DFT results

NpAs (space group Fm-3m) was studied in r²SCAN, where its mean net atomic charge of Np from Bader analysis equals 1.59 e and its mean net atomic charge of As from Bader analysis equals -1.59 e.
Within r²SCAN, K3Ba2RuO6 (space group C2/m) is found to have an avg. Bader vol. (K) of 19.9 Å3, an avg. Bader vol. (Ba) of 24.2 Å3, an avg. Bader vol. (Ru) of 10.6 Å3 and an avg. Bader vol. (O) of 15.5 Å3.
Within r2SCAN+rVV10, Rb2TeSe4 (space group C2/m) is found to have an elastic modulus c46 of -5.4 GPa.
Within r²SCAN, Ba2Pd8As (space group Amm2) is found to have an elastic modulus c44 of 38.1 GPa, an elastic modulus c55 of 48.4 GPa and an elastic modulus c66 of 24.9 GPa.